Computed values

Calculations on Zn2GaO2N (Cmc21) with HSE06 yield a heat of formation of -1.21 eV atom⁻¹.
With r²SCAN, we obtain for inverse perovskite AlSc3N a heat of formation of -1.20 eV atom⁻¹.
Calculations on monoclinic Au2Mg3Tm (P21/c) (no spin) with r²SCAN yield a heat of formation of -0.63 eV atom⁻¹.
With rev-vdW-DF2, we obtain for tetragonal Ru2SrAs2 (I4/mmm) a heat of formation of -0.65 eV atom⁻¹.
Calculations on monoclinic Ni2AcSi2 (C2/c) with r²SCAN yield a heat of formation of -0.71 eV atom⁻¹.
With r²SCAN+rVV10, we obtain for CdI2-type GeTe2 a heat of formation of 0.08 eV atom⁻¹.
Calculations on cubic Pt2TiMg (Fm-3m) with r²SCAN yield a heat of formation of -0.92 eV atom⁻¹.
Calculations on orthorhombic GaY3S2 (Immm) with HSE06 yield a heat of formation of -1.72 eV atom⁻¹.
Calculations on monoclinic Bi4P3S (Pm) with r²SCAN+rVV10 yield a heat of formation of 0.02 eV atom⁻¹.
With HSE06, we obtain for rhombohedral CuErO2 (R-3m) a heat of formation of -2.56 eV atom⁻¹.
Calculations on monoclinic AgOF (P21/c) with r²SCAN yield a heat of formation of -0.57 eV atom⁻¹.
With r²SCAN, we obtain for Cd2MoO4(SeO3) (P21) a heat of formation of -1.55 eV atom⁻¹.
With r²SCAN+rVV10, we obtain for Ba4GeAs4 (P-43n) a heat of formation of -1.21 eV atom⁻¹.
With r²SCAN, we obtain for hexagonal MoTiC2 (P63/mmc) a heat of formation of -0.63 eV atom⁻¹.
With r²SCAN, we obtain for orthorhombic VNbO5 (Pnma) a heat of formation of -2.72 eV atom⁻¹.
With r²SCAN+rVV10, we obtain for tetragonal Bi2La4Te (I4/mmm) a heat of formation of -1.30 eV atom⁻¹.